DFT results

low-density amorphous InGaZnO₄ (5.53 g/cm³), O atom (bonded to 1 In, 1 Ga and 2 Zn; 2.82 Å from the defect) at interstitial H (charge -1; as a hydroxyl; nearest metals Ga at 2.4 Å, Ga at 2.5 Å, Zn at 2.5 Å, Zn at 2.7 Å and In at 2.9 Å) by HSE06 on r2SCAN geometries (remark: such values missed their lab check; a learned potential made the glass; metals trap two of the electrons, and in HSE06 such forms are almost never as stable as charge +1; includes a lasting rearrangement of the glass) -> ¹⁷O NMR quadrupolar coupling parameter C_Q -1.70 MHz